At the rVV10 level, S4Se2V2Zr (P-3m1, trigonal) shows an average volume per atom of 20.8 Å³ per atom.

According to HSE03+SOC, GaMgPt6 (P4/mmm, tetragonal) has a computed band-gap energy of 0.00 eV.

At the MACE-MPA-0 (machine-learned potential) level, MgCdO2 (Pmmn) shows a Debye characteristic temperature from elastic data of 472.8 K.

According to MS-B86bl, Pb5Si2C (Cmm2) has a DOS within ~0.2 eV of E_F of 0.442 states/eV per atom.

According to MACE-MPA-0 (machine-learned potential), K2Li2O4Pt (C2/m, monoclinic) (-0.5% uniaxial deformation along [001]) has a softest optical mode frequency at q = 0 (negative if unstable) of 70.64 cm⁻¹.

At the r²SCAN level, Cs2FeO6Sr (Fm-3m, cubic) (remark: not the ground state; doubtful) shows a net magnetic moment μ of 0.00 μB/atom.

According to r²SCAN, L12 Fe3Ga ((001) biaxial strain, ε = -1%) (remark: without LO-TO splitting) has a highest optical phonon frequency at Γ of 313 cm⁻¹.

At the PBEsol level, MgPb2SnTe4 (P2/m, monoclinic) shows an average volume per atom of 31.0 Å³ per atom.

At the BLYP level, Ca2CdSr (P4mm, tetragonal) shows an enthalpy of formation of -0.24 eV/atom.

According to HISS, BaO (P6_3/mmc, hexagonal) has a softest optical mode frequency at q = 0 (negative if unstable) of 83.03 cm⁻¹.

At the LDA+SOC level, F2IK (P6_3/mmc, hexagonal) ((10-10) biaxial strain, ε = -3%) shows a softest optical mode frequency at q = 0 (negative if unstable) of -46.21 cm⁻¹.

According to r²SCAN, zincblende NSc has a unit-cell edge length a of 4.872 angstrom, a crystal density of 3.387 g/cm3, an average nearest-neighbor distance ⟨d_NN⟩ of 2.110 angstrom and an average distance from Sc to its 4 nearest neighbors of 2.110 angstrom. When NSc (cubic, Fm-3m) is measured, the density is 4.21 g/cm³ (theoretical density).

According to HISS, Ti3Y (P6_3/mmc, hexagonal) has an average volume per atom of 20.6 Å³ per atom.

According to r²SCAN, TiMoIr3Co3 (P-4m2) has a DOS within ~0.2 eV of E_F of 0.547 states/eV per atom.

At the r²SCAN level, Ni4RuTa (F-43m, cubic) (remark: doubtful) shows a VRH shear modulus G of 129.4 GPa, a Young's modulus (Voigt–Reuss–Hill average) of 331.8 GPa, an elastic tensor component C11 of 418.0 GPa, an elastic tensor component C12 of 171.9 GPa, an elastic tensor component C44 of 133.8 GPa and a Poisson's ratio (Voigt–Reuss–Hill average) of 0.282.

According to PET-OMat-S (machine-learned potential), KTe (P6_3/mmc, hexagonal) (remark: without LO-TO splitting) has a highest optical phonon frequency at Γ of 164 cm⁻¹.